First-principles data

Compound & Symmetry & System & Theory & Substitution energy [eV] \\
\hline
CaAl2O4 & P21/m & H substituting for O (site 3 of 4), 1 in 16 & HSE & 7.51 \\
Zn3Cu2Y & P6/mmm & point defect Cd_Cu, 1 in 12 & GGA-PBEsol & 0.50 \\